amorphous Ga-Zn-O with Ga:Zn = 5:1, Ga atom (neighbours O at 1.82, 1.84 and 1.95 Å; H at 1.55 Å; nearest metal Ga at 3.12 Å; 1.55 Å from the defect) at an O vacancy holding one H (charge +1; as H on metal; the missing O was bonded to 3 Ga; nearest metals Ga at 1.8 Å, Ga at 2.1 Å, Ga at 2.9 Å, Ga at 3.1 Å and Ga at 3.7 Å); HSE06 ΔSCF on r2SCAN geometries (remark: not checked against measurements; a learned potential made the glass; includes a lasting rearrangement of the glass; without the cell's charged background, about 0.2 eV higher per unit of positive charge); core-level Ga 2p binding-energy shift (relative to its element's mean in the defect-free film): -0.22 eV
Cu3Sn in Pmmn, D0a structure, axes b < c < a, in shear on (001) along [010], other stresses relaxed; DFT (PBEsol); true shear stress (at 1.4% shear strain): 0.81 GPa; true shear stress (at 3.5% shear strain): 1.96 GPa; true shear stress (at 7% shear strain): 3.73 GPa; true shear stress (at 10.5% shear strain): 5.19 GPa; true shear stress (at 12.2% shear strain): 5.59 GPa; true shear stress (at 14% shear strain): 5.44 GPa
polar orthorhombic HfO₂ in Pca2₁, no. 29, Al_Hf-Si_Hf associate, in its lowest form at each charge; DD-r2SCAN (remark: not checked against measurements); lowest principal value of the elastic dipole (positive if it expands the crystal) (charge -3, Fermi level at the valence band top): 2.0 eV; middle principal value of the elastic dipole (positive if it expands the crystal) (charge -3, Fermi level at the valence band top): 14.5 eV; highest principal value of the elastic dipole (positive if it expands the crystal) (charge -3, Fermi level at the valence band top): 25.3 eV
an O vacancy near the interface of amorphous Al2O3 on SnO(001), 2.6 Å into the amorphous Al2O3 from interface 2, at a site bonded to 3 Al; HSE06+D3(BJ) (remark: one site in one model; a lower structure may be missing; this method missed its lab check; includes rebonding); mass-weighted displacement ΔQ between the charge states (+2/0): 10.8 amu^½ Å